* Al3 Pt1 Zr2 in P6_3/mmc: DFT-r2SCAN Fermi-level density of states g(E_F) in the presence of SOC 0.56 per eV per atom, cohesive energy with SOC 5.41 eV per atom
* Ag3 Pd1 Sb4 Sr2 in P-4m2: r2SCAN+rVV10 Fermi-level density of states g(E_F) in the presence of SOC 0.33 per eV per atom
* Cu1 S1 Te2 Tl1 Zr1 in Cmcm: r2SCAN+rVV10 Fermi-level density of states g(E_F) in the presence of SOC 0.02 per eV per atom
* La1 Rh4 Sb3 Sr2 in P-4m2: DFT-r2SCAN Fermi-level density of states g(E_F) in the presence of SOC 0.48 per eV per atom
* SrIr2Si2 in Fddd: DFT-r2SCAN Fermi-level density of states g(E_F) in the presence of SOC 0.23 per eV per atom
* Ca1 Co4 Ge4 Sn2 in I-42m: DFT-r2SCAN Fermi-level density of states g(E_F) in the presence of SOC 0.38 per eV per atom
* Mn2 S6 Ta1 in C2/m: r2SCAN+rVV10 Fermi-level density of states g(E_F) in the presence of SOC 0.19 per eV per atom, cohesive energy with SOC 4.59 eV per atom
* Ni5 Te1 in P-62m: DFT-r2SCAN Fermi-level density of states g(E_F) in the presence of SOC 0.94 per eV per atom